First-principles data

Compound; Symmetry; Case; Theory; Remark; Result
CdNiO2 (cadmium nickel oxide); No. 156; (11-20) surface, 9.8 Å film; PBE; -; computed energy gap 0.0 eV
TiO; -; (10-11) film, about 7 Å thick, with S for the outermost O; HSE03; doubtful: this k-mesh is coarse for a metal; workfunction 4.3 eV